ZrS₂/Al₂Se₃ heterobilayer with polar α-In₂Se₃-type Al₂Se₃, (1×1) on (1×1), polar sheet strained to be commensurate, on flipping its out-of-plane polarisation from away to towards ZrS₂
functional: rev-vdW-DF2 with spin-orbit coupling
remark: not checked against measurements; rough, as the gap is nearly or fully closed
change in valence band offset (ZrS₂ VBM minus polar-layer VBM): -0.947 eV
shift of the ZrS₂ conduction band minimum relative to that of the polar layer: -1.005 eV
change in the average electrostatic potential at the ZrS₂ atoms relative to that at the polar-layer atoms: 0.976 V